- bare TiN(100), H2 adsorbed on a full inhibitor layer of diethyl sulfide (bound by Et2S → C2H5S* + C2H5*; 2.2 per nm²), 1.78 nm² cell, gas at 10 Pa: transition-state theory on optB88-vdW//r2SCAN+rVV10 (remark: r2SCAN+rVV10 missed its lab check on layers' densities and losses) log10 of the equilibrium fractional coverage by the intact molecule, ignoring reactions (250 °C) -9.8
- clean, unfunctionalized surface of amorphous HfO₂, (cyclopentadienyl)tris(dimethylamido)hafnium adsorbed, 1.19 nm² cell, gas at 10 Pa: transition-state theory on rev-vdW-DF2//r2SCAN+rVV10 (remark: this method missed its lab check on desorption; crowded by its periodic images; one patch of a glass that a learned potential made) log10 of the equilibrium fractional coverage by the intact molecule, ignoring reactions (250 °C) 0.0